Calculated properties

When a surface Mo atom (bonded to 10 Mo, and to 2 C of the adsorbate; level with the adsorbate-free surface's top heavy atom; one of 3 alike) beside intact adsorbed benzaldehyde on bare Mo(110) (coverage 0.89 per nm²) is calculated with RPBE ΔSCF on r2SCAN+rVV10 geometries (remark: its lab check passed, but had no case like this), the core-level Mo 3d5/2 binding energy (from the Fermi level, calibrated to one measured line) is 227.81 eV and the core-level Mo 3d5/2 binding-energy shift (relative to the substrate's own line) is -0.09 eV.